Simulation summary

PBEsol gives the band of the N-H stretch of hydrogen-bonded NH2 bonded to Mo (one mode per cell) at the reacting site after the step O-MoOCl3* + NH3 → O-MoOCl2(NH2)* + HCl (earlier: MoOCl4 binds at O-H and loses Cl as HCl) on α-cristobalite SiO2(101) with 4.9 single silanols per nm² (1.6 nm² cell) (remark: not checked against measurements; the product may have lower forms) an infrared intensity (per cell, field normal to the surface) of 69 km/mol.
rev-vdW-DF2 predicts that the band of the umbrella of CH3 bonded to two Zn (mixed with the umbrella of CH3 bonded to Ga; one mode per cell) at the reacting site after the step AlMe2* → AlMe* + Me* (earlier: AlMe3 monomer dissociates at its bond to Me) on bare amorphous InGaZnO4 (1.2 nm² cell) (remark: not checked against measurements; one small patch, and a learned potential made the glass; the product may have lower forms) has an infrared intensity (per cell, field normal to the surface) of 0.5 km/mol.
r²SCAN+rVV10 gives the band of the rock of CH3 bonded to Si (the highest in wavenumber of 3 such; 3 modes per cell) at the reacting site after the step O-H* + SiMe3(NMe2) → O-SiMe3* + HNMe2 on Si(111) slab bearing a single chemisorbed OH on every top-layer atom (A<sub>cell</sub> = 1.2 nm²) (remark: not checked against measurements; an idealized termination; the product may have lower forms) an infrared intensity (per cell, field normal to the surface) of 62 km/mol.
HSE06-D3(BJ) gives the band of the symmetric N-H stretch of hydrogen-bonded NH2 bonded to Si (2 modes per cell) at the reacting site before the step N-H* + SiMe3(NMe2) → N-SiMe3* + HNMe2 on NH<sub>2</sub>/NH-terminated β-Si<sub>3</sub>N<sub>4</sub>(10-10) (4.5 NH<sub>2</sub> nm⁻², 4.5 NH nm⁻²) (A<sub>cell</sub> = 1.3 nm²) (remark: not checked against measurements) an infrared intensity (per cell, field normal to the surface) of 7.4 km/mol.
r²SCAN+rVV10 predicts that the band of the Mo-O stretch of O bonded to Mo (one mode per cell) at the reacting site before the step O-H* + O-MoO2Cl* → (O)2MoO2* + HCl (earlier: MoO2Cl2 binds at O-H and loses Cl as HCl) on (001) facet of monoclinic HfO<sub>2</sub> hydroxylated to 7.6 bridging OH sites per nm² (A<sub>cell</sub> = 1.1 nm²) (remark: not checked against measurements) has an infrared intensity (per cell, field normal to the surface) of 78 km/mol.
r²SCAN+rVV10 gives the band of the antisymmetric deformation of CH3 bonded to Si (6 modes per cell) at the reacting site before the step O-SiMe3* + TiCl4 → O-TiCl3* + SiMe3Cl (earlier: SiMe3(NMe2) binds at O-H and loses NMe2 as HNMe2) on hydroxylated α-Al<sub>2</sub>O<sub>3</sub>(0001) with a bridging OH density of 15.3 nm⁻² (A<sub>cell</sub> = 1.4 nm²) (remark: not checked against measurements) an infrared intensity (per cell, field normal to the surface) of 9.4 km/mol.
r²SCAN+rVV10 predicts that the band of the antisymmetric deformation of CH3 bonded to C (8 modes per cell) at the reacting site after the step SiH3(NiPr2) → SiH3* + NiPr2* on pristine Ru(0001) slab (A<sub>cell</sub> = 1.0 nm²) (remark: not checked against measurements; the product may have lower forms) has an infrared intensity (per cell, field normal to the surface) of 12 km/mol.
PBEsol gives the band of the twist of CH2 bonded to C and Ru (mixed with the rock of CH2 bonded to C and Ru; 2 modes per cell) at the reacting site after the step Ru(dmbd)(CO)3 → Ru(dmbd)(CO)2* + CO* (dmbd = 2,3-dimethylbutadiene) on pristine W(110) slab (A<sub>cell</sub> = 1.1 nm²) (remark: not checked against measurements; the product may have lower forms) an infrared intensity (per cell, field normal to the surface) of 3.0 km/mol.